First-principles data

At the HSE06 on r2SCAN geometries level, an O atom (bonded to 2 In and 1 Ga; 3.26 Å from the defect) at an O vacancy holding one H (charge -1; as H on metal; the missing O was bonded to 1 In and 2 Ga; nearest metals In at 1.5 Å, Ga at 2.1 Å, Ga at 2.1 Å, In at 3.2 Å and Ga at 3.4 Å) in amorphous In-Ga-O with In:Ga = 2:1 (remark: such values missed their lab check; a learned potential made the glass; the structure isn't a minimum in HSE06; it may ionize in a larger cell; metals trap two of the electrons, and in HSE06 such forms are almost never as stable as charge +1) shows a quadrupole coupling C_Q of ¹⁷O of 5.44 MHz. According to LAK on r2SCAN geometries, an O atom (bonded to 2 Ga and 1 Zn; 3.96 Å from the defect) at interstitial H (charge -1; as H on metal; nearest metals Zn at 1.6 Å, Ga at 1.8 Å, Ga at 2.7 Å, Ga at 2.8 Å and Ga at 2.8 Å) in amorphous Ga-Zn-O with Ga:Zn = 5:1 (remark: such values missed their lab check; a learned potential made the glass; usually not the lowest form at this charge) has a quadrupole coupling C_Q of ¹⁷O of 4.43 MHz. According to HSE06 on r2SCAN geometries, an O atom (bonded to 1 In and 2 Ga; 2.95 Å from the defect) (the higher in coupling of 2 such) at an O vacancy holding one H (charge +1; as H on metal; the missing O was bonded to 2 In and 1 Ga; nearest metals Ga at 1.9 Å, In at 2.7 Å, Ga at 3.0 Å, Ga at 3.2 Å and In at 3.2 Å) in amorphous In-Ga oxide (In:Ga = 1:2) (remark: such values missed their lab check; a learned potential made the glass) has a quadrupole coupling C_Q of ¹⁷O of 5.94 MHz. At the HSE06 on r2SCAN geometries level, an O atom (bonded to 2 Ga and 1 Zn at 1.81 to 2.09 Å) in amorphous Ga-Zn-O with Ga:Zn = 2:1 (quenched, defect-free, sample ID 3) (remark: such values missed their lab check; a learned potential made the glass) shows a quadrupole coupling C_Q of ¹⁷O of 6.05 MHz. According to r2SCAN, an O atom (bonded to 3 In and 1 Zn; 2.84 Å from the defect) at an O vacancy (charge 0; the missing O was bonded to 2 In and 1 Zn; nearest metals In at 1.5 Å, In at 1.9 Å, Zn at 2.1 Å, Zn at 3.6 Å and In at 3.6 Å) in amorphous In-Zn-O with In:Zn = 2:1 (remark: such values missed their lab check; a learned potential made the glass; includes a lasting rearrangement of the glass) has a quadrupole coupling C_Q of ¹⁷O of 2.66 MHz and a field-gradient asymmetry η of 0.15.